First-principles data

ordered IrGa0.5Al0.5 [Fm-3m], (331) surface plane | r²SCAN | vacuum work function 4.85 eV
GaCaI3 [Pnma] | HSE | computed VBM–CBM gap 3.72 eV
InPt [C2/m], (11-2) surface plane | r²SCAN | vacuum work function 4.34 eV
Fe3GeSi3 [Pmma] | r²SCAN | computed VBM–CBM gap 0.00 eV